{"compound": "Co(CH3C(CH2)CH3)(tmeda)Cl adsorbed on Al/Co-terminated CoAl(110)", "system": "tmeda: tetramethylethylenediamine", "method": "rev-vdW-DF2", "remark": "a bond is so stretched that an adsorbate may be little more than its pieces", "d_Co–Cl of the adsorbed species [Å]": 2.37}
{"compound": "Co(C₂H₄)Cl_ads on cobalt (0001)", "method": "rev-vdW-DF2", "d_Co–Cl of the adsorbed species [Å]": 2.20}